Q: What does r2SCAN meta-GGA give for Re2SbO6 (space group C2/c)?
A: The imaginary part of the interband dielectric function at 3 eV is 5.2 and the imaginary part of the interband dielectric function at 5 eV is 5.0.

Q: What does r2SCAN+rVV10 give for BaPtAgBi2 (space group P4/nmm)?
A: The ⟨V_Bader⟩(Ba) is 27.7 Å³, the ⟨V_Bader⟩(Pt) is 27.2 Å³, the ⟨V_Bader⟩(Ag) is 24.0 Å³ and the ⟨V_Bader⟩(Bi) is 28.8 Å³.

Task: estimate the r2SCAN+rVV10 result for Sr6As2PSe (space group No. 14).
Answer: E_f -1.39 eV atom⁻¹

Task: estimate the r2SCAN shifted to the HSE06 gap result for LaMoO4F (space group C2/m).
Answer: absorption threshold for vertical transitions at α = 1 μm⁻¹ 5.57 eV, calculated absorption onset energy minus bandgap 0.25 eV, absorption threshold for vertical transitions at α = 10 μm⁻¹ 5.82 eV, direct contribution to the absorption coefficient at 589 nm 0.00 per μm and maximum theoretical PV efficiency for a 0.5-micrometer-thick absorber (direct absorption only) 0.0 %

Q: What does r2SCAN meta-GGA give for Sc6GaTe3S2 (space group No. 12)?
A: The ratio of absorption cross-section to particle volume for a small sphere suspended in water at wavelengths of 400 to 700 nm is 19 μm²/μm³ and the ratio of absorption cross-section to particle volume for a small sphere suspended in water at wavelengths of 700 to 1350 nm is 8.1 μm²/μm³.

Q: What does r2SCAN meta-GGA give for the Fe-Rh-Pd compound FeRh2Pd (space group No. 166)?
A: The ρ × λ (worst axis) is 11.2 ×10⁻¹⁶ Ω m² and the current spin polarisation P is 14 %.

Task: estimate the r2SCAN meta-GGA result for the Ti-Cr-Al compound Ti4CrAl3 (space group No. 123).
Answer: magnetization 0.033 T and spin polarization at EF 42 %

Q: What does r2SCAN+rVV10 shifted to the HSE06 gap give for Sr4Sb2S (space group No. 64)?
A: The calculated absorption onset energy minus bandgap is 0.19 eV, the absorption threshold for vertical transitions at α = 10 μm⁻¹ is 2.09 eV, the direct contribution to the absorption coefficient at 589 nm is 12 per μm and the maximum theoretical PV efficiency for a 0.5-micrometer-thick absorber (direct absorption only) is 24.8 %.